Simulation summary

Calculations on a surface Si atom (bonded to 3 O, and to O of the adsorbate; 0.5 Å below the adsorbate-free surface's top heavy atom) beside reacted acetic acid (turned into C2H5O2 (with H from the slab, on Si)) on α-cristobalite SiO2(101) with 4.9 Si-H per nm² (coverage 0.61 per nm²) with r²SCAN ΔSCF on r²SCAN+rVV10 geometries (remark: its lab check passed, but had no case like this; other products may be lower) yield a Si 2p3/2 binding energy (referenced to the vacuum level of the adsorbate-free surface, calibrated to one measured line) of 108.17 eV, a Si 2p3/2 chemical shift referenced to the substrate's own Si 2p3/2 line of -0.20 eV, an initial-state component of the Si 2p3/2 binding energy shift with respect to the substrate line of -0.19 eV and a Si 2p3/2 final-state shift vs. the substrate line of -0.01 eV.
With r²SCAN ΔSCF on r²SCAN+rVV10 geometries, we obtain for a surface Si atom (bonded to 3 N, and to F of the adsorbate; 0.3 Å below the adsorbate-free surface's top heavy atom) beside intact adsorbed CHF3 on clean (0001) surface of β-Si3N4 (coverage 0.67 per nm²) (remark: its lab check passed, but had no case like this; the surface is metastable, as it has a lower form; at best metastable, as a reacted form is lower) a Si 2p3/2 binding energy (referenced to the vacuum level of the adsorbate-free surface, calibrated to one measured line) of 107.53 eV, a Si 2p3/2 chemical shift referenced to the substrate's own Si 2p3/2 line of 0.73 eV, an initial-state component of the Si 2p3/2 binding energy shift with respect to the substrate line of 0.58 eV and a Si 2p3/2 final-state shift vs. the substrate line of 0.15 eV.